First-principles data

| formula | case | theory | remark | initial-state contribution to the O 1s binding energy shift from the average over O atoms in the defect-free film [eV] | defect-induced initial-state shift in the O 1s binding energy of the same atom [eV] |
|---|---|---|---|---|---|
| amorphous InGaZnO4 quenched at 270 K/ps | O atom (bonded to 1 In, 2 Ga and 1 Zn; 2.78 Å from the defect) at an O vacancy holding one H (charge +1; as H on metal; the missing O was bonded to 2 In and 1 Ga; nearest metals Ga at 1.9 Å, In at 2.1 Å, In at 2.5 Å, Ga at 3.5 Å and In at 3.5 Å) | r2SCAN | not checked against measurements; a learned potential made the glass; without the cell's charged background, about 0.2 eV higher per unit of positive charge; with the core hole its sign may differ | 0.34 | 0.20 |
| a-InZnO (In:Zn = 1:3) | O atom (bonded to 2 In and 2 Zn; 2.64 Å from the defect) at an O vacancy (charge +2; the missing O was bonded to 1 In and 4 Zn; nearest metals Zn at 2.0 Å, Zn at 2.0 Å, In at 2.3 Å, Zn at 2.8 Å and Zn at 2.9 Å) | r2SCAN | not checked against measurements; a learned potential made the glass; without the cell's charged background, about 0.2 eV higher per unit of positive charge; with the core hole its sign may differ | 0.39 | 0.16 |